Computed values

* interstitial H near the interface of SiO2 on Si0.75Ge0.25(110) strained to Si, within amorphous SiO2, 0.4 Å off interface 1, attached to 1 Si in charge state q = +1, to 1 Si in charge state q = -1: r2SCAN (remark: one site in one model; its rebonding leaves an atom further out short of a bond; the same calculation in HSE06 missed its lab check) transition level above valence band of Si0.75Ge0.25 (+1/-1) 0.25 eV
* hydroxylated bixbyite Y2O3(111), with 3.1 bridging OH per nm², reaction O-H* + AlMe3 → O-AlMe2* + CH4 (first ligand exchange), 1.94 nm² cell: rev-vdW-DF2//r2SCAN+rVV10 (remark: r2SCAN+rVV10 missed its lab check on barriers; a lower path may exist) activation barrier (from the adsorbed state) 1.26 eV, transition-state energy (relative to the separated reactants) -1.13 eV, reverse barrier (from the adsorbed products) 0.87 eV
* the reaction Al(acac)(CH3)2* → Al(acac)(CH3)* + CH3* on Rh(100), acac: acetylacetonate: optB88-vdW//rev-vdW-DF2 (remark: the same calculation in rev-vdW-DF2 missed its lab check) activation barrier from the adsorbed reactant 0.24 eV, energy of the transition state relative to the gas-phase reactant -2.16 eV
* amorphous Ga2O3, Ga atom (bonded to 5 O; 3.42 Å from the defect) at an O vacancy (charge 0; the missing O was bonded to 3 Ga; nearest metals Ga at 1.6 Å, Ga at 1.7 Å, Ga at 1.8 Å, Ga at 3.2 Å and Ga at 3.4 Å): HSE06 on r2SCAN geometries (remark: such values missed their lab check; a learned potential made the glass) quadrupole coupling C_Q of ⁷¹Ga -11.9 MHz
* CH3O adsorbed on C6H6-precovered Mo(321) with 1.2 C6H6 per nm², slab area 1.67 × 10⁻¹⁴ cm² per cell: r2SCAN+rVV10//rev-vdW-DF2 (remark: the same calculation in rev-vdW-DF2 missed its lab check on clean surfaces) formation energy (against CH4(g), H2O(g) and H2(g)) -0.88 eV
* hydroxylated anatase TiO2(001) surface with a terminal OH density of 4.7 nm⁻², reaction OH* + H2S → SH* + H2O (surface group's replacement), slab model with a 1.28 nm² lateral cell: RPBE//r2SCAN+rVV10 (remark: not checked against measurements) adsorption energy before reaction (negative if bound) -0.14 eV, reaction energy (from the separated reactants to the separated products) 0.67 eV, reaction energy (from the separated reactants to the separated products, at the best site found) 0.51 eV, reaction energy (from the separated reactants to the adsorbed products, before desorption) 0.93 eV, desorption energy of the gaseous product -0.26 eV
* In-Zn-O in the amorphous phase (In:Zn at. ratio 5:1), O atom (neighbours In at 2.07 Å (which has 6 O), In at 2.07 Å (6 O), In at 2.15 Å (6 O)), quenched, defect-free, sample ID 2, 1 eV broadening applied, energy calibrant: measured ZnO peak: r2SCAN with a full core hole (remark: not checked against measurements; a learned potential made the glass) peak cross-section of the O K-edge absorption (1st of 4 peaks) 1.22 Mb, peak cross-section of the O K-edge absorption (2nd of 4 peaks) 0.66 Mb, peak cross-section of the O K-edge absorption (3rd of 4 peaks) 0.51 Mb, peak cross-section of the O K-edge absorption (4th of 4 peaks) 0.39 Mb
* interstitial phosphorus beneath the stepped Ir(211) surface, 1.4 phosphorus atoms per nm², in the most stable of the sites lying 2.15 to 4.3 Å under the surface: BEEF-vdW on rescaled rev-vdW-DF2 geometries (remark: the same calculation in rev-vdW-DF2 missed its lab check on pure metals; metastable, as a structure with a displaced host atom lies over 1 eV lower) absorption energy (P taken from gaseous PH3 minus 3/2 H2, negative if exothermic) 2.53 eV, energy relative to P on the surface 5.07 eV
* zinc-blende ZnS, Pd interstitial defect (Pd(i)): DD-RSH-CAM (remark: a lower state may be missing; less sure for a partly filled d or f shell; this method missed its lab check) transition level above valence band (+2/+1) 0.32 eV, transition level below conduction band (+2/+1) 3.77 eV, transition level above valence band (+1/0) 1.51 eV, transition level below conduction band (+1/0) 2.59 eV
* a-InGaZnO (In:Ga:Zn = 2:3:1), O atom (bonded to 1 In, 1 Ga and 1 Zn at 1.87 to 2.14 Å), melt-quench model no. 7, without defects: r2SCAN with semicore states (remark: such values missed their lab check; a learned potential made the glass) quadrupole coupling C_Q of ¹⁷O -4.43 MHz
* bilayer of HfSSe (S-Hf-Se from the bottom) in AbC AcB stacking, atomic planes listed from the bottom, A/B/C for anions and a/b/c for cations: r2SCAN+rVV10 (remark: not checked against measurements) electrostatic potential step (vacuum above minus below) -52.7 mV, electron transfer from the lower layer to the upper -1.01 ×10¹² cm⁻²
* β-Si3N4(0001) with 6.0 OH/nm² and 6.0 NH/nm², gain peak (mostly the umbrella of CH3 bonded to Si) in the infrared difference spectrum (after less before, reacting groups only, field normal to the surface, 20 cm-1 line width) of the step O-H* + SiMe3(NMe2) → O-SiMe3* + HNMe2, computational cell 1.5 nm² in area: r2SCAN+rVV10 (remark: not checked against measurements; the product may have lower forms) infrared intensity gained (per cell, as that of one line of the same height) 14 km/mol
* Pb2ZrTiO6 (R3m, rhombohedral), substitutional Bi impurity at the Ti site (BiTi), Δμi = 0 for all elements, relative to the elemental phases: HSE06 (remark: a hybrid suits this metal reservoir poorly; not checked against measurements) formation energy with Fermi level in mid gap 7.82 eV, most stable charge with Fermi level in mid gap -1 e, formation energy with Fermi level at valence band top (charge +1) 6.24 eV, formation energy with Fermi level at valence band top (charge -1) 9.78 eV
* CHNH2* → CHNH* + H* over the clean Al-terminated D023-ZrAl3(110) surface: rev-vdW-DF2 (remark: this method missed its lab check) activation barrier from the adsorbed reactant 0.93 eV
* 2H-AlN, B–Mg complex (BAl–MgAl), charge 0, spin 1/2, about Cs symmetry, nucleus: Al with 4 N at 1.89 to 1.90 Å, 4.6 Å from the atom with the most spin, mean of 2 alike: r2SCAN on HSE06 geometries quadrupole coupling eQVzz/h of ²⁷Al 1.02 MHz, net spin on the atom (in its Voronoi cell) 0.004 electrons
* HfB2 (P6/mmm), AlB2-type structure, in tension along [0001], other stresses relaxed: r2SCAN volume change (at 30% tensile strain) 22.4 %, volume change (at 32.5% tensile strain) 24.4 %, volume change (at 35% tensile strain) 26.5 %, volume change (at 37.5% tensile strain) 28.5 %, volume change (at 40% tensile strain) 30.5 %